Simulation summary

Within PBE, a sheet of Sn3GeS8 (+2% uniaxial strain along a shortest lattice vector) is found to have an electron affinity of 5.9 eV. A sheet of cadmium iodide was studied in HSE06, where its electron affinity equals 3.6 eV.